Calculated properties

With r2SCAN+rVV10, we obtain for a vacuum-separated Hf0.5Zr0.5O2 (101) slab containing 8 cation planes and constructed from the non-centrosymmetric orthorhombic structure (space group Pca2_1) (polar axis c, Hf and Zr in alternate planes, with 1 NH3 taken up on each face per 37 Å² cell) (remark: not checked against measurements) a parent-crystal ΔE vs. bulk monoclinic (P21/c) of 38.7 meV per cation.